With r2SCAN, we obtain for KV2Br5Cl (Cm) a mass per unit volume of 3.481 g/cc, a mean distance to the closest neighbouring atom of 2.590 Å, a unit cell dimension a of 6.718 Å, a unit cell dimension b of 11.39 Å, a lattice parameter c of 7.191 Å and a lattice parameter β (conventional cell) of 92.94 deg.

With PBEsol, we obtain for ordered Mg0.4Zn0.6S0.2Se0.8 (#1) a mass per unit volume of 4.254 g/cc, a mean distance to the closest neighbouring atom of 2.415 Å, a unit cell dimension a of 5.705 Å, a unit cell dimension b of 6.948 Å, a lattice parameter c of 6.998 Å and an average nearest-neighbor distance around Zn (CN = 4) of 2.421 Å.

Calculations on HfSiO4 (#109) with r2SCAN yield a mass per unit volume of 7.402 g/cc, a mean distance to the closest neighbouring atom of 1.804 Å, a unit cell dimension a of 6.382 Å, a lattice parameter c of 5.961 Å, an average nearest-neighbor distance around Hf (CN = 6) of 2.051 Å and an average nearest-neighbor distance around Si (CN = 6) of 1.840 Å. As measured, HfSiO4 (hafnon, zircon type, I41/amd) has a density of 7 g/cm³.

With r2SCAN, we obtain for ordered Ba0.5Sr0.5CdHg (#44) a mass per unit volume of 8.148 g/cc, a mean distance to the closest neighbouring atom of 3.261 Å, a unit cell dimension a of 6.092 Å, a unit cell dimension b of 6.459 Å, a lattice parameter c of 8.814 Å and an average nearest-neighbor distance around Hg (CN = 6) of 3.162 Å.

With r2SCAN, we obtain for Fe2SnPb3 (#42) a mass per unit volume of 10.61 g/cc, a mean distance to the closest neighbouring atom of 2.870 Å, a unit cell dimension a of 5.465 Å, a unit cell dimension b of 9.814 Å, a lattice parameter c of 9.944 Å and an average nearest-neighbor distance around Sn (CN = 15) of 3.363 Å.

Calculations on BeHg3TeS3 (R3m) with PBEsol yield a mass per unit volume of 7.203 g/cc, a mean distance to the closest neighbouring atom of 2.296 Å, a unit cell dimension a of 8.064 Å, a lattice parameter c of 10.25 Å, an average distance between each Te atom and its closest neighbour of 2.497 Å and an average distance between each S atom and its closest neighbour of 2.108 Å.

Calculations on Zr2TiPt2Ni (#11) with PBEsol yield a mass per unit volume of 11.07 g/cc, a mean distance to the closest neighbouring atom of 2.641 Å, a unit cell dimension a of 5.214 Å, a unit cell dimension b of 4.219 Å, a lattice parameter c of 9.271 Å and a lattice parameter β (conventional cell) of 93.03 deg.

Calculations on Rb3KZn2SnPb (#6) with HSE06 yield a mass per unit volume of 3.900 g/cc, a mean distance to the closest neighbouring atom of 3.236 Å, a unit cell dimension a of 6.988 Å, a unit cell dimension b of 6.678 Å, a lattice parameter c of 7.187 Å and a lattice parameter β (conventional cell) of 107.3 deg.

With PBEsol, we obtain for CuAgSb2 (Pm) a mass per unit volume of 8.570 g/cc, a mean distance to the closest neighbouring atom of 2.705 Å, an average nearest-neighbor distance around Ag (CN = 9) of 2.860 Å and an average nearest-neighbor distance around Cu (CN = 9) of 2.853 Å.

With HSE06, we obtain for Nb4Ir4Ga2BiSb (#82) a mass per unit volume of 11.73 g/cc, a mean distance to the closest neighbouring atom of 2.590 Å, a unit cell dimension a of 6.112 Å, a lattice parameter c of 12.21 Å, an average nearest-neighbor distance around Bi (CN = 4) of 2.699 Å and an average nearest-neighbor distance around Sb (CN = 4) of 2.648 Å.

Calculations on Hf2WGa3 (#166) with r2SCAN yield a mass per unit volume of 12.20 g/cc, a mean distance to the closest neighbouring atom of 2.757 Å, a unit cell dimension a of 5.227 Å, a lattice parameter c of 12.95 Å and an average nearest-neighbor distance around Ga (CN = 6) of 2.620 Å.

With PBEsol, we obtain for ordered Cd0.4Hg0.6Se0.4Te0.2S0.4 (#6) a mass per unit volume of 6.889 g/cc, a mean distance to the closest neighbouring atom of 2.595 Å, a unit cell dimension a of 7.472 Å, a unit cell dimension b of 4.308 Å, a lattice parameter c of 17.79 Å and a lattice parameter β (conventional cell) of 98.01 deg.

Calculations on Li3Hg2In3S8 (P-4) with HSE06 yield a mass per unit volume of 4.500 g/cc, a mean distance to the closest neighbouring atom of 2.465 Å, a unit cell dimension a of 5.773 Å, a lattice parameter c of 11.33 Å and an average nearest-neighbor distance around S (CN = 4) of 2.485 Å.

With PBEsol, we obtain for NaAgGaBO4 (#82) a mass per unit volume of 5.246 g/cc, a mean distance to the closest neighbouring atom of 1.745 Å, a unit cell dimension a of 4.838 Å, a lattice parameter c of 7.449 Å, an average nearest-neighbor distance around Ag (CN = 4) of 2.378 Å and an average nearest-neighbor distance around Na (CN = 4) of 2.265 Å.

Calculations on Ge4N4SO (Cm) with HSE06 yield a mass per unit volume of 4.502 g/cc, a mean distance to the closest neighbouring atom of 1.839 Å, a unit cell dimension a of 5.752 Å, a unit cell dimension b of 9.910 Å, a lattice parameter c of 5.107 Å and a lattice parameter β (conventional cell) of 90.70 deg.

Calculations on LaY3Cu4S4Te4 (P1) with HSE06 yield a mass per unit volume of 6.083 g/cc, a mean distance to the closest neighbouring atom of 2.504 Å, a unit cell dimension a of 6.383 Å, a unit cell dimension b of 7.417 Å, a lattice parameter c of 7.505 Å and an average nearest-neighbor distance around Y (CN = 4) of 2.819 Å.

Calculations on La8Sb3As2S3 (C2/m) with r2SCAN yield a mass per unit volume of 5.881 g/cc, a mean distance to the closest neighbouring atom of 3.092 Å, a unit cell dimension a of 15.25 Å, a unit cell dimension b of 8.832 Å, a lattice parameter c of 8.819 Å and a lattice parameter β (conventional cell) of 125.0 deg.

With PBEsol, we obtain for EuCu2Ga2 (#129) a mass per unit volume of 8.005 g/cc, a mean distance to the closest neighbouring atom of 2.582 Å and an average nearest-neighbor distance around Cu (CN = 4) of 2.444 Å.

With PBEsol, we obtain for Ba6ZnHg2In3 (#71) a mass per unit volume of 6.455 g/cc, a mean distance to the closest neighbouring atom of 3.560 Å, a unit cell dimension a of 5.822 Å, a unit cell dimension b of 8.268 Å, a lattice parameter c of 17.47 Å and an average nearest-neighbor distance around Zn (CN = 8) of 3.556 Å.

Calculations on ZnAlGaSe4 (#74) with PBEsol yield a mass per unit volume of 5.323 g/cc, a mean distance to the closest neighbouring atom of 2.483 Å, a unit cell dimension a of 7.490 Å, a unit cell dimension b of 7.496 Å, a lattice parameter c of 10.62 Å and an average nearest-neighbor distance around Ga (CN = 6) of 2.577 Å.

Calculations on Pb6Sn4S6Te3Se (Cm) with PBEsol yield a mass per unit volume of 7.226 g/cc, a mean distance to the closest neighbouring atom of 2.936 Å, a unit cell dimension a of 34.79 Å, a unit cell dimension b of 4.258 Å, a lattice parameter c of 7.376 Å and a lattice parameter β (conventional cell) of 93.99 deg.

With r2SCAN, we obtain for Ag2Sn2Si3GeTe8 (C2/m) a mass per unit volume of 6.413 g/cc, a mean distance to the closest neighbouring atom of 2.929 Å, a unit cell dimension a of 14.47 Å, a unit cell dimension b of 8.356 Å, a lattice parameter c of 8.489 Å and a lattice parameter β (conventional cell) of 124.6 deg.

Calculations on ordered MgZr0.75Ti0.25O3 (#2) with HSE06 yield a mass per unit volume of 4.623 g/cc, a mean distance to the closest neighbouring atom of 2.009 Å, a unit cell dimension a of 5.243 Å, a unit cell dimension b of 5.413 Å, a lattice parameter c of 7.734 Å and an average nearest-neighbor distance around Ti (CN = 6) of 1.970 Å.

With r2SCAN, we obtain for InGa3ScAlN6 (#146) a mass per unit volume of 5.379 g/cc, a mean distance to the closest neighbouring atom of 1.949 Å, a unit cell dimension a of 5.721 Å, a lattice parameter c of 15.68 Å, an average nearest-neighbor distance around Al (CN = 4) of 1.879 Å and an average nearest-neighbor distance around Sc (CN = 4) of 2.089 Å.